Within r²SCAN, ZrPdP (P63/mmc) is found to have a ΔEf of -1.0 eV/atom.
Within LAK, NaP (P212121) is found to have a ΔEf of -0.5 eV/atom.
L12 VNi3 was studied in r²SCAN, where its ΔEf equals -0.2 eV/atom.
NaCrSe (P4/nmm) was studied in r²SCAN, where its ΔEf equals -0.7 eV/atom.
RbWF7 (R3) was studied in GGA-PBE, where its ΔEf equals -2.8 eV/atom.
V2BC (Cmcm) was studied in r²SCAN, where its ΔEf equals -0.7 eV/atom.
BaMnO2 (Cmce) was studied in r2SCAN+U, where its ΔEf equals -2.4 eV/atom.
CuFe2O2F4 (P4_2/mnm) was studied in r²SCAN, where its ΔEf equals -2.0 eV/atom.